{"formula": "TiCO3", "sg": "P-1", "xc": "r²SCAN+U+rVV10", "ΔE_f [eV per atom]": -2.32}
{"formula": "Ca2Fe2O7", "sg": "Fd-3m", "xc": "DFT (r2SCAN)", "net magnetic moment μ [μB/atom]": 0.54}